{"compound": "wurtzite AlN", "space_group": "P63mc", "system": "B on Al's site next to Li on Al's site, charge 0, spin 1, about C1 symmetry, nucleus: Al with 4 N at 1.87 to 1.91 Å, 3.03 Å from the atom with the most spin", "method": "PBEsol on HSE06 geometries", "remark": "the isotropic part lacks core polarization", "²⁷Al Fermi contact coupling A_iso [MHz]": -9.19, "axial part b of the aluminum-27 hyperfine interaction (A∥ = A_iso + 2b) [MHz]": 0.43}
{"compound": "sapphire (Al₂O₃)", "system": "vanadium replacing aluminum, charge +1, spin 1/2, about C1 symmetry, nucleus: Al with 6 O at 1.85 to 1.96 Å, 3.28 Å from the atom with the most spin", "method": "DD-PBE0 on HSE06 geometries", "remark": "the isotropic part lacks core polarization", "²⁷Al Fermi contact coupling A_iso [MHz]": 9.14, "axial part b of the aluminum-27 hyperfine interaction (A∥ = A_iso + 2b) [MHz]": 1.12}